Calculated properties

With r2SCAN+rVV10//rev-vdW-DF2, we obtain for the N2O adsorbate on Co(0001) (remark: the same calculation in rev-vdW-DF2 missed its lab check on binding energies; some starts fell apart, so it may be short-lived) a harmonic free energy of adsorption at 10 Pa (200 °C) of 0.22 eV, a harmonic free energy of adsorption at 10 Pa (300 °C) of 0.47 eV and a harmonic free energy of adsorption at 10 Pa (400 °C) of 0.71 eV.

With transition-state theory on HSE06//r2SCAN+rVV10 with r2SCAN+rVV10's prefactor, we obtain for a single Rh adatom on 1L-MoS2 (remark: the same calculation in r2SCAN+rVV10 missed its lab check on barriers) a rate per path of hopping in the easiest direction (25 °C) of 31 s⁻¹, a rate per path of hopping in the easiest direction (100 °C) of 5700 s⁻¹, a rate per path of hopping in the easiest direction (250 °C) of 2.1e+06 s⁻¹ and a rate per path of hopping in the easiest direction (400 °C) of 5.7e+07 s⁻¹.

With HISS, we obtain for nitrogen incorporated in place of oxygen in the amorphous InGaZnO4 network (O site originally coordinated by three Zn (1.92, 1.95, 2.22 Å) and one In (2.09 Å)) (remark: a learned potential made the glass; not checked against measurements, and a related check on crystals missed; one site in one model) a transition level below conduction band (+1/-1) of 1.15 eV and a transition level above valence band (+1/-1) of 2.31 eV.

Calculations on N_Ni in NiSi(111) (Ni/Si-terminated, site depth 4.0 Å) (indexed with b < a < c, N off-site after relaxation) with rev-vdW-DF2 yield a height of N above the clean surface's top atoms of -3.57 Å, a displacement of N from the lattice site of 1.13 Å, a distance from N to the nearest Si of 1.80 Å, a distance from N to the nearest Ni of 1.95 Å, a Bader charge of N of -2.09 e and a largest displacement of a host atom of 0.42 Å.

Calculations on polar Pca2₁ HfO2 containing Y on 12.5% of cation sites together with compensating O-site vacancies on 3.12% of O sites (ε_biax = 0%, (111) film, one Hf28Y4O62 SQS, monodomain, axes: 1 long, 3 along P (P = 0 in fluorite)) with DFT-LDA (remark: not checked against measurements) yield a piezoelectric constant e33 of -0.70 C/m², a piezoelectric constant e31 of 0.28 C/m², a piezoelectric constant e32 of -0.91 C/m², a piezoelectric constant e15 of 0.34 C/m² and a piezoelectric constant e24 of 0.81 C/m².

With optB88-vdW//rev-vdW-DF2, we obtain for Ir(C2H5)(CO)3 adsorbed on the Al/Ir termination of IrAl(110) (remark: the same calculation in rev-vdW-DF2 missed its lab check) a formation energy (against Ir(s), CH4(g), H2O(g) and H2(g)) of 4.59 eV.

With rev-vdW-DF2, we obtain for the H-transfer step from adsorbed SiH2OH to the Mo(321) surface, SiH2OH* → SiHOH* + H* (remark: this method missed its lab check) an activation barrier from the adsorbed reactant of 0.07 eV.

With r²SCAN, we obtain for an O atom (bonded to 2 Si at 1.64 to 1.70 Å with an angle of 102°; 3.6 Å from the defect's centre; 3.2 Å into the amorphous SiO2 from the electrode's outer plane) at Cl on O's site (2.0 Å into the amorphous SiO2 from the electrode's outer plane) in a stack of Mo(110)–amorphous SiO2–Mo(110) junction with O added at an areal density of 1.8 nm⁻² (remark: one small model of the interface; the stack has a lower, rebuilt form; includes a wider rearrangement of the stack; atoms move off their sites) a Bader charge of O (ground state) of -1.67 e and a gain of electrons on the atom with a core hole (in the bands within about 1 eV of the Fermi level) of -0.03.

Calculations on rutile TiO2 ((100) film at -1% biaxial strain, space group Pnnm) with r2SCAN+rVV10 (remark: not checked against measurements) yield a mean bond length of Ti of 1.949 Å, a shortest bond of Ti of 1.937 Å, an effective coordination number of Ti of 6, a largest displacement of Ti from its ideal site of 0.00 Å and a largest displacement of O from its ideal site of 0.04 Å.

Calculations on an In dangling bond (back-bonded to two P and one O) near the Al2O3/In-terminated InP(001) interface (0.4 Å into the InP from interface 1, the upper cation-terminated (001) face of InP against Al2O3, Fermi level at the VBM of InP, against H2 molecules) with r²SCAN (remark: one site in one model; not checked against measurements) yield a formation energy from the H-passivated site (charge 0) of 0.46 eV and a formation energy from the H-passivated site (charge -1) of 1.63 eV.

Calculations on the reaction SiH4(g) → SiH3* + H* (dissociative adsorption) at the two atoms of one dimer (bare Si and bare Si) on clean Si0.75Ge0.25(001) 2x1 (lateral cell area of 2.41 nm²) with transition-state theory on r2SCAN+rVV10 (remark: this method missed its lab check on barriers; one random arrangement of the alloy) yield a log10 of the rate constant of crossing the barrier in s⁻¹ (from the adsorbed state, 800 °C) of 10.9 and a log10 of the rate constant of crossing the barrier in s⁻¹ (from the adsorbed state, 1000 °C) of 11.1.

With RPBE//rev-vdW-DF2, we obtain for the reaction SiHCl3* → SiCl3* + H* on Co/Si-terminated CoSi(100) (remark: not checked against measurements; a pose with a barely broken bond is lower) a reaction energy (each species adsorbed separately) of -0.65 eV.

Calculations on nitrogen substituting for oxygen in amorphous indium gallium zinc oxide (In:Ga:Zn = 2:1:2) (O site originally coordinated by Ga (1.90 Å) and three Zn (2.05, 2.05, 2.05 Å), EF at the CBM, referenced to ½N2 and ½O2) with DD-PBE0 (remark: a learned potential made the glass; not checked against measurements, and a related check on crystals missed; a single hole may be bound too weakly; one site in one model) yield a formation energy (charge 0) of 4.58 eV.

With r2SCAN with half a core hole, we obtain for an O atom (neighbours In at 2.06 Å (which has 4 O), In at 2.07 Å (5 O), In at 2.17 Å (5 O); 2.08 Å from the defect) at an O vacancy (charge +2; the missing O was bonded to 2 In and 1 Ga; nearest metals In at 2.3 Å, In at 2.4 Å, Ga at 2.6 Å, Zn at 3.4 Å and Ga at 3.5 Å) in amorphous In-Ga-Zn oxide (In:Ga:Zn = 3:1:2) (1 eV broadening, energy scale calibrated to ZnO's measured peak) (remark: not checked against measurements; a learned potential made the glass) a peak cross-section of the O K-edge absorption (1st of 3 peaks) of 0.99 Mb, a peak cross-section of the O K-edge absorption (2nd of 3 peaks) of 0.85 Mb and a peak cross-section of the O K-edge absorption (3rd of 3 peaks) of 0.62 Mb.

Calculations on the aqueous cleavage of the Si-O bond of Si(OH)3-OGe(OH)3 (a cluster model of SiGe's oxide) by HF2⁻ (3 further explicit waters, etchant at 1 mol/L, associative path) with LC-ωPBE-D3(BJ)/SMD//B3LYP-D4 (remark: this method missed its lab check; the change with temperature is unreliable) yield a log10 of the Eyring rate per bond in s⁻¹ (80 °C, 1 mol/L of etchant) of 3.4.

With GGA-PBEsol, we obtain for the band of the Si-H stretch of SiH bonded to Cl and two Si (one mode per cell) at the reacting site before the step Cl* + H* → HCl(g) (with one atom from each of two neighbouring top atoms that aren't dimerised (SiH-Cl and GeH-H); each site atom also has an outer H) on otherwise H-passivated Si(001)-(2×1) surface (A_cell = 2.4 nm²) a harmonic wavenumber of 2056 cm-1.

With LAK on r2SCAN geometries, we obtain for an O atom (bonded to 3 In and 1 Ga; 2.90 Å from the defect) at interstitial H (charge -1; as a hydroxyl; nearest metals Ga at 2.3 Å, In at 2.5 Å, In at 2.5 Å, In at 2.8 Å and Ga at 2.9 Å) in amorphous oxide with a metal composition of In:Ga:Zn = 3:1:1 (remark: such values missed their lab check; a learned potential made the glass; it may ionize in a larger cell; metals trap two of the electrons, and in HSE06 such forms are almost never as stable as charge +1; includes a lasting rearrangement of the glass; the sign means little, as η is near 1) a quadrupole coupling C_Q of ¹⁷O of -1.28 MHz.

With B3LYP-D4/C-PCM, we obtain for the intermediate in the aqueous cleavage of the Si-O bond of Si(OH)F2-OSiH3 (a cluster model of SiO2) by water (helped by ethylenediamine) (3 further explicit waters, etchant at 1 mol/L, associative path; at this point: adduct) a Si-O distance (bond to the leaving group) of 1.684 Å.

Calculations on a C atom (bonded to 3 H and Al, and to Co of the surface) of intact adsorbed AlMe3 on bare CoSi2(111), ending in a Si-Co-Si trilayer (coverage 0.91 per nm²) with r2SCAN+rVV10 (remark: at best metastable, as a reacted form is lower) yield a shortest bond length C-H of 1.09 Å, a longest bond length C-H of 1.12 Å, a bond length C-Al of 2.21 Å, a bond length C-Co (to the surface) of 2.14 Å and a height above the adsorbate-free surface's top heavy atom of 1.9 Å.

With r2SCAN on r2SCAN+rVV10 geometries, we obtain for a Cl atom (bonded to 3 Ru of the surface) of the adsorbed product of the step TaCl5 → TaCl4* + Cl* on uncovered (0001) face of ruthenium (adsorbed at an areal density of 0.99/nm²) (remark: the product may have lower forms) a Bader charge of Cl (ground state) of -0.46 e, a Bader charge of Cl (with the core hole, counting its charge) of -0.02 e and an adsorbate's gain of Bader electrons with the core hole (which overstates the charge transfer) of 0.64.

Calculations on gaseous CHBr3 (name: tribromomethane) with ωB97X-D3(BJ) yield a zero-point energy of 0.508 eV, a lowest harmonic wavenumber of 158 cm-1 and a highest harmonic wavenumber of 3221 cm-1.

Calculations on the gas-phase reaction YCp2(SMe) → YCp2 + SMe with a collision-limit estimate on ωB97M-V//PBE0-D3(BJ) (remark: not checked against measurements) yield a log10 of an upper bound on the high-pressure rate constant in s⁻¹ (200 °C) of -24.1, a log10 of an upper bound on the high-pressure rate constant in s⁻¹ (300 °C) of -16.6 and a log10 of an upper bound on the high-pressure rate constant in s⁻¹ (400 °C) of -11.3.

With transition-state theory on HSE06-D3(BJ)//r2SCAN+rVV10, we obtain for the reaction O-Hf(NMe2)3* + H2O → O-Hf(NMe2)2(OH)* + HNMe2 (co-reactant's ligand exchange; following O-H* + Hf(NMe2)4 → O-Hf(NMe2)3* + HNMe2; the grafted Hf is bonded to one O and one OH of the surface) on a-HfO2 with 6.7 OH/nm² (lateral cell area of 1.19 nm²) (remark: r2SCAN+rVV10 missed its lab check on barriers; a barrierless path may exist; one patch of a glass that a learned potential made; the barrier may be largely the molecule's release from another site) a log10 of the rate constant of crossing the barrier in s⁻¹ (from the adsorbed state, 100 °C) of 10.9, a log10 of the rate constant of crossing the barrier in s⁻¹ (from the adsorbed state, 200 °C) of 11.3, a log10 of the rate constant of crossing the barrier in s⁻¹ (from the adsorbed state, 300 °C) of 11.5 and a log10 of the rate constant of crossing the barrier in s⁻¹ (from the adsorbed state, 400 °C) of 11.7.

Calculations on the reaction 2 Ru(C6H6)(chd)(g) + 6 SiH3Cl(g) → Ru2Si3(s) + 2 C6H6(g) + 3 SiCl2(g) + 6 C2H2(g) + 11 H2(g) (chd: 1,3-cyclohexadiene) with ωB97M-V with measured sublimation enthalpies and rev-vdW-DF2's formation energy of the solid (remark: this method missed its lab check) yield a reaction enthalpy at 298 K of 10.83 eV.

Calculations on the gas-phase reaction MoO2Br2 + Si(OH)(OSiH3)3 → MoO2(OH)Br + SiBr(OSiH3)3 (second reactant: a molecular model of a lone silanol; surface modeled: silica) with PW6B95-D3(BJ)//ωB97X-D3(BJ) (remark: not checked against measurements) yield an activation enthalpy at 298 K (from separated reactants, singlet path) of 73.0 kJ/mol.

Calculations on the aqueous conversion of [Ca(C2H6O7P2)(H2O)5] (capped trigonal prismatic, singlet, ligand bound by 2 phosphoryl O, protonated at alcohol O and phosphoryl O ×2) to [Ca(C2H6O7P2)(H2O)6] (dodecahedral, singlet, ligand bound by 2 phosphoryl O, protonated at alcohol O and phosphoryl O ×2) (balanced by liquid water; ligand, in any protonation state: 1-hydroxyethane-1,1-diphosphonate) with LC-ωPBE-D3(BJ)/SMD//B3LYP-D4 with no outer waters (remark: not checked against measurements) yield a standard Gibbs energy change at 25 °C of 8.2 kJ/mol.

With CCSD(T)//ωB97X-D3(BJ), we obtain for gaseous RhF4 (name: rhodium tetrafluoride) (remark: not checked against measurements) a vertical electron affinity of 4.69 eV and an adiabatic electron affinity of 5.01 eV.

Calculations on one Cl2 molecule in OSG (SiCOH) with two methyl groups per three Si atoms (modeled as Si27C18O45H54) with transition-state theory on r2SCAN+rVV10 (remark: not checked against measurements; the glass is a bond-switching model; for the intact gas, which may also react with the glass; uncertain by an order of magnitude or more; a real film may be far more permeable; in some cells a lower path may be missing, or the top is approximate, as no saddle converged, or what the saddle joins is unconfirmed) yield a log10 of the permeability in mol/(m s Pa) (dilute gas, 200 °C, median over 5 cells) of -19.5 and a log10 of the permeability in mol/(m s Pa) (dilute gas, 400 °C, median over 5 cells) of -18.2.

With ωB97M-V//ωB97X-D3(BJ), we obtain for the gas-phase dissociative ionization e⁻ + As(NMe2)3 → As(NMe2)2 + NMe2⁺ + 2 e⁻ (remark: not checked against measurements; a ground state's spin is unsure; the ion is taken intact, though it has a lower isomer) a thermochemical threshold energy at 0 K of 11.26 eV.

With ωB97M-V//ωB97X-D3(BJ), we obtain for the gas-phase dipolar dissociation e⁻ + CO → C⁺ + O⁻ + e⁻ (remark: not checked against measurements) a thermochemical threshold energy at 0 K of 20.96 eV.

With r²SCAN, we obtain for AlN (wurtzite), In content 25% of all cation sites, adjacent basal planes filled in turn by In (monodomain state, Al36In12N48 cell at its equilibrium lattice parameters) (remark: the same calculation in r2SCAN+rVV10 missed its lab check) a piezoelectric constant d33 of 4.1 pm/V, a piezoelectric constant d31 of -2.0 pm/V, a piezoelectric constant d15 of -4.8 pm/V and a piezoelectric constant d33,f of a clamped film (along c) of 3.03 pm/V.

With r²SCAN, we obtain for an In atom (bonded to 6 O; 3.86 Å from the defect) at interstitial H (charge +1; as a hydroxyl; nearest metals In at 2.6 Å, In at 2.6 Å, Ga at 2.8 Å, In at 2.8 Å and In at 3.2 Å) in amorphous In-Ga oxide (In:Ga = 3:1) (remark: such values missed their lab check, which had only other elements; a learned potential made the glass; includes a lasting rearrangement of the glass; the sign means little, as η is near 1) a quadrupole coupling C_Q of ¹¹⁵In of -114 MHz and a field-gradient asymmetry η of 0.92.